Formula	System	Theory	Remark	Result
the aqueous cleavage of the Al-O bond of Al(OH)2(H2O)-OSi(OH)3 (a cluster model of a silicate of Al) by HF	3 further explicit waters, etchant at 1 mol/L, a path on which the metal first binds the new group	ωB97M-V/C-PCM//B3LYP-D4	this method missed its lab check; includes the metal's uptake of water; the metal may hold too few waters; forms with a further bridge, which can be much lower, were left out	ΔG of the reactant complex vs. separated reactants (25 °C) -12.3 kJ/mol; relative Gibbs energy of TS1 (Al-F bond forming and H transfer, 25 °C, separated reactants taken as zero) 8.3 kJ/mol; ΔG of the first intermediate (bond unbroken, new non-aqua ligand on the metal) vs. separated reactants at 25 °C -54.0 kJ/mol; G(TS2) − G(separated reactants) for H transfer at 25 °C -18.7 kJ/mol; ΔG of the second intermediate vs. separated reactants (bond intact, new ligand other than H2O on the metal, 25 °C) -30.2 kJ/mol; free energy of the third transition state (Al-O bond breaking) with respect to the isolated reactants at 25 °C -8.9 kJ/mol
perovskite SrTiO3 with 1 Ti replaced by Zr in a supercell of 4 formula units	(110) epitaxial film at a biaxial misfit strain of 0%, P1 phase, pseudocubic axes chosen so that a ≤ b	PBEsol	the same calculation in r2SCAN+rVV10 missed its lab check; for one orientation of the dopants; the cell is polar, so this may be a frozen ferroelectric's response; r2SCAN+rVV10 missed a lab check of how strain shifts anatase's soft mode; omits the quantum motion that keeps real SrTiO3 non-polar	a-axis soft-mode frequency 91 cm-1; frequency of the soft mode polarized along b 38 cm-1; soft-mode frequency along the c axis 154 cm-1; fraction of the a-axis ionic permittivity due to the soft mode 0.12; proportion of the ionic dielectric response along b arising from the soft phonon 0.12; soft-mode fraction of the ionic dielectric constant along c 0.12